First-principles data

CaZnAsH (P3m1) / DD-r2SCANH with spin-orbit coupling / theoretical band gap 2.0 eV
Na2BaZn (P4mm) / linear response in PBEsol / electron-phonon coupling λ 0.22
NaMgSb (P4/nmm) / G0W0 from r2SCAN / least direct gap by G0W0 from r2SCAN 2.23 eV / excess of the least direct gap over the band gap by G0W0 from r2SCAN 0.10 eV
Li5AgAs2 (P-4m2) / DFT-HSE06 / theoretical band gap 1.5 eV
orthorhombic Bi2Se3 (bismuth selenide) (#71) / DFT-HSE06 / theoretical least direct gap 0.75 eV [lab value: Bi2Se3 (R-3m): band gap 0.3 eV (298 K)]
orthorhombic Cu1 H2 Rb1 (#71), temperature: 600, bands: hse06, doping: 21 / Boltzmann transport at a constant relaxation time (r2SCAN's bands fitted to HSE06's, with spin-orbit coupling) / peak power factor with holes at 600 K for 10 fs 29.2 μW/(cm K²) / peak power factor with holes at 600 K for 10 fs along the best axis 74.2 μW/(cm K²) / ratio of the best axis's peak power factor with holes at 600 K to the worst axis's at that doping 97.6
cubic Ga1 Li1 Mg1 Zn1 (#216) / DFT-PBE / net moment 0.0 μB per atom
CaMgPb2 (P4/mmm), wavelength: 532, thickness: 10 / PBEsol, from the optical spectrum / plasma energy of the free electrons 6.83 eV